Calculated properties

hydroxylated (-111) surface of monoclinic ZrO2, with 4.5 bridging OH groups per nm², bis(ethylcyclopentadienyl)ruthenium adsorbed on a full inhibitor layer of aniline (bound by aniline + OH* → C6H6N* + H2O; 2.3 per nm²), 1.33 nm² supercell by r²SCAN+rVV10 → shortest distance from the molecule's H to the surface's Zr 3.32 Å, height of the precursor's Ru above the undisturbed layer's top heavy atom 1.5 Å, net Bader charge of the adsorbed molecule 0.00 e